intermetallic HfTiTaPd (No. 99)
functional: DFT-PBEsol
bulk modulus B0: 162 GPa

Ti5GeSb2 (No. 140)
functional: BEEF-vdW
remark: doubtful: it includes the strain energy of another functional's geometry
E_form: -0.56 eV/atom

magnesium titanium oxide (Mg6TiO8) (No. 225), Ga incorporated on the Mg sublattice (GaMg), site fraction 1/24
functional: PET-OMat-S+D3(BJ) (machine-learned potential)
energy of substitution: 3.05 eV

BaPt4B4 (I4/m)
functional: PET-OMat-S (machine-learned potential)
bulk modulus B0: 164 GPa

intermetallic TiMo5Al2 (No. 166), Zn incorporated on the Al sublattice (ZnAl), site fraction 1/8
functional: DFT-r2SCAN
a: 4.430 angstrom
lattice parameter c: 21.69 angstrom
average distance from the dopant site to its 14 nearest neighbors: 2.892 angstrom
lattice volume change on a per-atom basis: -0.167 %

zirconium (No. 225), (110) surface plane, 4.7 Å slab
functional: DFT (LDA)
remark: doubtful: it includes the strain energy of another functional's geometry
surface formation energy: 1.89 J/m^2
measured: Zr (α (hcp), P63/mmc): mean surface energy = 1.9 J/m²

chalcopyrite AISe, (110) surface plane, 10.7 Å slab
functional: DFT-PBEsol
EA: 4.68 eV

MgSiPAs (No. 9)
functional: mTASK
theoretical minimum direct band gap: 2.398 eV

TaMoRuCo2Rh3 (Pm)
functional: HISS+SOC
theoretical E_gap: 0.00 eV

lithium rhenium oxide (Li5ReO6) (No. 12), Pb incorporated on the Li sublattice (PbLi) (site 1 of 3), site fraction 1/20
functional: AM05
theoretical energy separation between the highest filled and lowest empty states: 0.000 eV

Y2NiGe3 (P6/mmm), neutral Ni vacancy, 24-atom cell
functional: DFT-r2SCAN
density of electronic states g(E) within roughly 0.4 eV on either side of the Fermi level: 0.349 states/eV per atom

potassium dititanate (No. 12), (010) surface plane, 7.5 Å slab
functional: DFT-HSE06
ionization potential (IP): 6.42 eV